DFT results

[r²SCAN] tetragonal Cu3Nb5Hf3 (I4mm): theoretical density = 10.39 g cm⁻³, energy relative to competing phases = 38 meV atom⁻¹, cohesive energy = 5.78 eV atom⁻¹, DOS at E_F = 1.02 per eV per atom
[r²SCAN] Ba4Al6O13 (C2): formation enthalpy = -3.20 eV atom⁻¹
[r2SCAN+rVV10] tetragonal Bi4Sr11Sb6 (I4/mmm): average volume per atom = 34.8 Å³ per atom
[r2SCAN, from the optical spectrum] cubic BiPtSr (F-43m): intraband plasma frequency = 3.88 eV